DFT results

compound, space group, system, theory, remark, highest zone-center phonon frequency [cm⁻¹], measured
AlMo, "Cmmm, orthorhombic", -, PBEsol, without LO-TO splitting, 366, -
ordered Cd0.25Mg0.75O, "Pm, monoclinic", -, MACE-MPA-0 (machine-learned potential), without LO-TO splitting, 545, -
ordered Cd0.5Zn0.5Se0.5Te0.5, "R3m, rhombohedral", -1.6% biaxial strain in the (0001) plane, PBE, without LO-TO splitting, 198, -
YScGaN3, "P3m1, trigonal", -, PBEsol, without LO-TO splitting, 622, -
Ba2NiCdC6, "Fm-3m, cubic", -, MACE-MPA-0 (machine-learned potential), without LO-TO splitting, 488, -
La2CuVO6, "P4/mmm, tetragonal", -, PET-OMat-S (machine-learned potential), without LO-TO splitting, 622, -
Ga4N, "Pm-3m, cubic", on the lattice of Ni4N, PBE, without LO-TO splitting, 743, -
HfNb5C3Ge3, P3m1, -, PET-OMat-S (machine-learned potential), without LO-TO splitting, 651, -
Cu2O, Pn-3m, -1.5% uniaxial strain along [001], LDA+U, without LO-TO splitting, 686, unstrained Cu2O (Pn-3m): highest zone-centre phonon 79 meV (Γ4- (Γ15-) mode)
BaBeTe2, "P3m1, trigonal", -, PET-OMat-S+D3(BJ) (machine-learned potential), without LO-TO splitting, 427, -
ordered Sn0.5Si0.5C, "P6_3mc, hexagonal", "-2.4% biaxial strain in the (0001) plane, other dimensions held", PBE, without LO-TO splitting, 892, -
ordered W0.5Mo0.5N, "P3m1, trigonal", -, PET-OMAD-S (machine-learned potential), without LO-TO splitting, 632, -